Computed values

crystal, space group, theory, result
tetragonal Ag2 La1 Sn2, P4/nmm, r2SCAN, "free-carrier plasma frequency 3.81 eV; v_F,rms 5.31 ×10⁵ m/s; bulk resistivity × electron mean free path 19.4 ×10⁻¹⁶ Ω m²; min. plasma freq. 3.05 eV; plasma frequency along the direction where it is highest 4.14 eV; product of bulk resistivity and mean free path (ρ_0λ) along the optimal axis 16.9 ×10⁻¹⁶ Ω m²"
Sc3ZrRh, C2/m, r2SCAN, "free-carrier plasma frequency 2.62 eV; v_F,rms 2.40 ×10⁵ m/s; bulk resistivity × electron mean free path 18.9 ×10⁻¹⁶ Ω m²; min. plasma freq. 1.78 eV; plasma frequency along the direction where it is highest 3.57 eV; product of bulk resistivity and mean free path (ρ_0λ) along the optimal axis 11.1 ×10⁻¹⁶ Ω m²"
tetragonal As2 Ba1 Co1 Ni1, I4̄m2, r2SCAN, "free-carrier plasma frequency 2.79 eV; v_F,rms 3.05 ×10⁵ m/s; bulk resistivity × electron mean free path 20.7 ×10⁻¹⁶ Ω m²; min. plasma freq. 2.30 eV; plasma frequency along the direction where it is highest 3.00 eV; product of bulk resistivity and mean free path (ρ_0λ) along the optimal axis 17.9 ×10⁻¹⁶ Ω m²"
trigonal Ga2 Hf1 Zn2 Zr1, P3̄m1, r2SCAN, "free-carrier plasma frequency 4.16 eV; v_F,rms 5.72 ×10⁵ m/s; bulk resistivity × electron mean free path 17.4 ×10⁻¹⁶ Ω m²; min. plasma freq. 3.17 eV; plasma frequency along the direction where it is highest 5.64 eV; product of bulk resistivity and mean free path (ρ_0λ) along the optimal axis 10.6 ×10⁻¹⁶ Ω m²"
Mo4Co2C, Fd-3m, r2SCAN, "free-carrier plasma frequency 2.72 eV; v_F,rms 2.67 ×10⁵ m/s; bulk resistivity × electron mean free path 19.8 ×10⁻¹⁶ Ω m²; current spin polarisation P 62 %"
PdPt7Bi2As2, I4/mmm, r2SCAN, "free-carrier plasma frequency 4.25 eV; v_F,rms 4.90 ×10⁵ m/s; bulk resistivity × electron mean free path 15.4 ×10⁻¹⁶ Ω m²; min. plasma freq. 2.67 eV; plasma frequency along the direction where it is highest 4.85 eV; product of bulk resistivity and mean free path (ρ_0λ) along the optimal axis 12.4 ×10⁻¹⁶ Ω m²"
orthorhombic Ca5 P9, Fdd2, r2SCAN, "free-carrier plasma frequency 1.16 eV; v_F,rms 1.91 ×10⁵ m/s; bulk resistivity × electron mean free path 76.8 ×10⁻¹⁶ Ω m²; min. plasma freq. 0.87 eV; plasma frequency along the direction where it is highest 1.53 eV; product of bulk resistivity and mean free path (ρ_0λ) along the optimal axis 47.1 ×10⁻¹⁶ Ω m²"
tetragonal Co2 Hf1 Y1, P4/mmm, r2SCAN, "free-carrier plasma frequency 4.60 eV; v_F,rms 5.86 ×10⁵ m/s; bulk resistivity × electron mean free path 13.9 ×10⁻¹⁶ Ω m²; min. plasma freq. 4.59 eV; plasma frequency along the direction where it is highest 4.64 eV; product of bulk resistivity and mean free path (ρ_0λ) along the optimal axis 13.8 ×10⁻¹⁶ Ω m²"
tetragonal C2 Mo1 Nd2, P4₂/mnm, r2SCAN, "free-carrier plasma frequency 1.99 eV; v_F,rms 2.42 ×10⁵ m/s; bulk resistivity × electron mean free path 33.7 ×10⁻¹⁶ Ω m²; min. plasma freq. 1.22 eV; plasma frequency along the direction where it is highest 2.28 eV; product of bulk resistivity and mean free path (ρ_0λ) along the optimal axis 26.8 ×10⁻¹⁶ Ω m²"
Ca3CuSn3, C2/m, r2SCAN, "free-carrier plasma frequency 2.60 eV; v_F,rms 5.19 ×10⁵ m/s; bulk resistivity × electron mean free path 39.4 ×10⁻¹⁶ Ω m²; min. plasma freq. 1.75 eV; plasma frequency along the direction where it is highest 3.53 eV; product of bulk resistivity and mean free path (ρ_0λ) along the optimal axis 23.0 ×10⁻¹⁶ Ω m²"
monoclinic Zn2 Zr5, C2/c, r2SCAN, "free-carrier plasma frequency 1.72 eV; v_F,rms 1.96 ×10⁵ m/s; bulk resistivity × electron mean free path 35.8 ×10⁻¹⁶ Ω m²; min. plasma freq. 1.63 eV; plasma frequency along the direction where it is highest 1.79 eV; product of bulk resistivity and mean free path (ρ_0λ) along the optimal axis 34.0 ×10⁻¹⁶ Ω m²"
orthorhombic Au1 Ca1 Si1, Imm2, r2SCAN, "free-carrier plasma frequency 3.74 eV; v_F,rms 6.08 ×10⁵ m/s; bulk resistivity × electron mean free path 23.2 ×10⁻¹⁶ Ω m²; min. plasma freq. 3.54 eV; plasma frequency along the direction where it is highest 3.87 eV; product of bulk resistivity and mean free path (ρ_0λ) along the optimal axis 18.5 ×10⁻¹⁶ Ω m²"
tetragonal Be5 Pd1 Rh4, P4/mmm, r2SCAN, "free-carrier plasma frequency 7.19 eV; v_F,rms 7.11 ×10⁵ m/s; bulk resistivity × electron mean free path 7.97 ×10⁻¹⁶ Ω m²; min. plasma freq. 6.07 eV; plasma frequency along the direction where it is highest 7.68 eV; product of bulk resistivity and mean free path (ρ_0λ) along the optimal axis 6.82 ×10⁻¹⁶ Ω m²"
cubic Cr3 Pt1, Pm3̄n, r2SCAN, "free-carrier plasma frequency 2.16 eV; v_F,rms 2.10 ×10⁵ m/s; bulk resistivity × electron mean free path 23.7 ×10⁻¹⁶ Ω m²"
tetragonal Ru2 Si2 Th1, I4/mmm, r2SCAN, "free-carrier plasma frequency 4.50 eV; v_F,rms 5.50 ×10⁵ m/s; bulk resistivity × electron mean free path 14.3 ×10⁻¹⁶ Ω m²; min. plasma freq. 3.59 eV; plasma frequency along the direction where it is highest 5.92 eV; product of bulk resistivity and mean free path (ρ_0λ) along the optimal axis 8.97 ×10⁻¹⁶ Ω m²"
SrAu2Sn, Pnma, r2SCAN, "free-carrier plasma frequency 3.16 eV; v_F,rms 5.53 ×10⁵ m/s; bulk resistivity × electron mean free path 28.7 ×10⁻¹⁶ Ω m²; min. plasma freq. 2.65 eV; plasma frequency along the direction where it is highest 3.92 eV; product of bulk resistivity and mean free path (ρ_0λ) along the optimal axis 20.2 ×10⁻¹⁶ Ω m²"
hexagonal Bi1 La1 Li1, P6₃/mmc, r²SCAN+rVV10, "free-carrier plasma frequency 2.62 eV; v_F,rms 3.21 ×10⁵ m/s; bulk resistivity × electron mean free path 25.0 ×10⁻¹⁶ Ω m²; min. plasma freq. 2.21 eV; plasma frequency along the direction where it is highest 3.30 eV; product of bulk resistivity and mean free path (ρ_0λ) along the optimal axis 14.7 ×10⁻¹⁶ Ω m²"
cubic Ga1 Mn1 Ni1 Rh1, F4̄3m, r2SCAN, "free-carrier plasma frequency 5.63 eV; v_F,rms 7.65 ×10⁵ m/s; bulk resistivity × electron mean free path 12.8 ×10⁻¹⁶ Ω m²; current spin polarisation P 89 %"
Sr5Ag2N, Fmmm, r²SCAN+rVV10, "free-carrier plasma frequency 2.66 eV; v_F,rms 3.69 ×10⁵ m/s; bulk resistivity × electron mean free path 27.2 ×10⁻¹⁶ Ω m²; min. plasma freq. 2.31 eV; plasma frequency along the direction where it is highest 3.11 eV; product of bulk resistivity and mean free path (ρ_0λ) along the optimal axis 20.4 ×10⁻¹⁶ Ω m²"
orthorhombic Al2 W1, Cmcm, r2SCAN, "free-carrier plasma frequency 2.25 eV; v_F,rms 3.38 ×10⁵ m/s; bulk resistivity × electron mean free path 36.0 ×10⁻¹⁶ Ω m²; min. plasma freq. 1.81 eV; plasma frequency along the direction where it is highest 2.46 eV; product of bulk resistivity and mean free path (ρ_0λ) along the optimal axis 30.3 ×10⁻¹⁶ Ω m²"
orthorhombic Dy2 Ge5 Ir3, Ibam, r2SCAN, "free-carrier plasma frequency 2.53 eV; v_F,rms 3.58 ×10⁵ m/s; bulk resistivity × electron mean free path 30.7 ×10⁻¹⁶ Ω m²; min. plasma freq. 2.47 eV; plasma frequency along the direction where it is highest 2.61 eV; product of bulk resistivity and mean free path (ρ_0λ) along the optimal axis 28.5 ×10⁻¹⁶ Ω m²"
monoclinic silver fluoride, P2₁/m, r2SCAN, "free-carrier plasma frequency 0.37 eV; v_F,rms 1.69 ×10⁵ m/s; bulk resistivity × electron mean free path 748 ×10⁻¹⁶ Ω m²; min. plasma freq. 0.31 eV; plasma frequency along the direction where it is highest 0.41 eV; product of bulk resistivity and mean free path (ρ_0λ) along the optimal axis 553 ×10⁻¹⁶ Ω m²"
tetragonal Au1 Sc2 Zn1, P4/mmm, r2SCAN, "free-carrier plasma frequency 3.64 eV; v_F,rms 5.05 ×10⁵ m/s; bulk resistivity × electron mean free path 19.9 ×10⁻¹⁶ Ω m²; min. plasma freq. 2.84 eV; plasma frequency along the direction where it is highest 4.84 eV; product of bulk resistivity and mean free path (ρ_0λ) along the optimal axis 12.3 ×10⁻¹⁶ Ω m²"
Sc4Mo2Sn3C3, C2/c, r2SCAN, "free-carrier plasma frequency 2.23 eV; v_F,rms 3.51 ×10⁵ m/s; bulk resistivity × electron mean free path 41.1 ×10⁻¹⁶ Ω m²; min. plasma freq. 1.46 eV; plasma frequency along the direction where it is highest 2.72 eV; product of bulk resistivity and mean free path (ρ_0λ) along the optimal axis 32.2 ×10⁻¹⁶ Ω m²"
monoclinic Ir2 Nb1 Rh6, C2/m, r2SCAN, "free-carrier plasma frequency 4.50 eV; v_F,rms 3.20 ×10⁵ m/s; bulk resistivity × electron mean free path 8.83 ×10⁻¹⁶ Ω m²; min. plasma freq. 3.94 eV; plasma frequency along the direction where it is highest 4.96 eV; product of bulk resistivity and mean free path (ρ_0λ) along the optimal axis 7.32 ×10⁻¹⁶ Ω m²"
monoclinic Au1 S1 Te2 Y4, P2/m, r²SCAN+rVV10, "free-carrier plasma frequency 2.56 eV; v_F,rms 3.49 ×10⁵ m/s; bulk resistivity × electron mean free path 28.3 ×10⁻¹⁶ Ω m²; min. plasma freq. 1.96 eV; plasma frequency along the direction where it is highest 2.85 eV; product of bulk resistivity and mean free path (ρ_0λ) along the optimal axis 23.0 ×10⁻¹⁶ Ω m²"
monoclinic Ba2 Mg2 Pd1, C2/c, r2SCAN, "free-carrier plasma frequency 2.15 eV; v_F,rms 2.91 ×10⁵ m/s; bulk resistivity × electron mean free path 33.3 ×10⁻¹⁶ Ω m²; min. plasma freq. 1.98 eV; plasma frequency along the direction where it is highest 2.41 eV; product of bulk resistivity and mean free path (ρ_0λ) along the optimal axis 28.7 ×10⁻¹⁶ Ω m²"
rhombohedral Ga1 In1 Sc4 Zn2, R3̄m, r2SCAN, "free-carrier plasma frequency 2.79 eV; v_F,rms 2.85 ×10⁵ m/s; bulk resistivity × electron mean free path 20.2 ×10⁻¹⁶ Ω m²; min. plasma freq. 2.56 eV; plasma frequency along the direction where it is highest 2.90 eV; product of bulk resistivity and mean free path (ρ_0λ) along the optimal axis 18.8 ×10⁻¹⁶ Ω m²"
MnSiON, Pca21, r2SCAN, "free-carrier plasma frequency 0.47 eV; v_F,rms 1.88 ×10⁵ m/s; bulk resistivity × electron mean free path 446 ×10⁻¹⁶ Ω m²; min. plasma freq. 0.36 eV; plasma frequency along the direction where it is highest 0.61 eV; product of bulk resistivity and mean free path (ρ_0λ) along the optimal axis 292 ×10⁻¹⁶ Ω m²"
hexagonal Ca1 Cu3 Pt2, P6/mmm, r2SCAN, "free-carrier plasma frequency 5.49 eV; v_F,rms 7.35 ×10⁵ m/s; bulk resistivity × electron mean free path 12.5 ×10⁻¹⁶ Ω m²; min. plasma freq. 5.09 eV; plasma frequency along the direction where it is highest 6.20 eV; product of bulk resistivity and mean free path (ρ_0λ) along the optimal axis 10.3 ×10⁻¹⁶ Ω m²"
monoclinic C1 Se5 Zr4, C2/m, r2SCAN, "free-carrier plasma frequency 2.68 eV; v_F,rms 4.13 ×10⁵ m/s; bulk resistivity × electron mean free path 30.5 ×10⁻¹⁶ Ω m²; min. plasma freq. 1.55 eV; plasma frequency along the direction where it is highest 3.87 eV; product of bulk resistivity and mean free path (ρ_0λ) along the optimal axis 16.2 ×10⁻¹⁶ Ω m²"
cubic Ag1 Ca2 Ge1, Fm3̄m, r2SCAN, "free-carrier plasma frequency 4.19 eV; v_F,rms 5.40 ×10⁵ m/s; bulk resistivity × electron mean free path 17.9 ×10⁻¹⁶ Ω m²"